Calculated properties

With r2SCAN, we obtain for a 2D sheet of In2SeS (biaxial strain ε_∥ = +0.5%) (remark: doubtful) an ionisation energy of 6.33 eV.
With PBE, we obtain for LiScSTe (Pmm2) (remark: without LO-TO splitting) a top zone-centre optical mode of 386 cm⁻¹.
With PBEsol, we obtain for NaLaSi4 (Pmmm) an E_form of -0.26 eV atom⁻¹.
With PBEsol, we obtain for GaIn3Sb4 (Amm2) (+2.4% uniaxial deformation along [010]) a unit cell dimension a of 4.539 Å, a b-axis lattice constant of 9.308 Å, a c-axis length of 12.68 Å, a ρ of 5.590 g/cm^3, an average nearest-neighbor distance ⟨d_NN⟩ of 2.753 Å and a minimum first-shell distance around Sb of 2.703 Å.
With PBE+D3(BJ), we obtain for NbWTa2Se8 (P3m1) (at 6 GPa) a unit cell dimension a of 3.316 Å, a c-axis length of 24.16 Å, a ρ of 9.167 g/cm^3, an average nearest-neighbor distance ⟨d_NN⟩ of 2.554 Å and an average Ta-site bond length (6 nearest neighbors) of 2.562 Å.
Calculations on Zn2SSe (P3m1) with HSE06@PBE yield a calculated direct gap E_g,dir of 2.504 eV.
Calculations on VMoSSe3 (P3m1) with LDA (remark: doubtful: it includes the strain energy of another functional's geometry) yield an E_form of -0.81 eV atom⁻¹.
With LDA, we obtain for Cd2ZnF6 (P-3m1) a G_VRH of 29.00 GPa, a polycrystalline Young's modulus (Hill) of 81.16 GPa, an elastic stiffness c11 of 164.8 GPa, an elastic stiffness c12 of 115.3 GPa and an elastic stiffness c13 of 119.5 GPa.